Calculated properties

At the HSE level, YCr2AlO6 (space group R3) (R3 order with 12% unlike pairs) (remark: not the ground state) shows a net magnetization of 0.60 Bohr magnetons per atom.
According to GGA-PBEsol, KMg2F5 (space group Immm) (on the lattice of KCd2F5) has an effective mass of electrons of 0.51 m₀.
According to HSE, the magnesium lanthanum nickel phosphide MgLaNi<sub>2</sub>P<sub>2</sub> (space group P-3m1, no. 164) has an enthalpy of formation of -1.00 eV per atom.
According to r²SCAN, Ru2Si (space group P63/mmc) has an average volume per atom of 13.2 Å3/atom.